Computed values

GGA-PBEsol predicts that the (110) surface of intermetallic MoPtPdNi (P4mm) (7.7 Å thick film) has a surface energy of 2.54 J/m².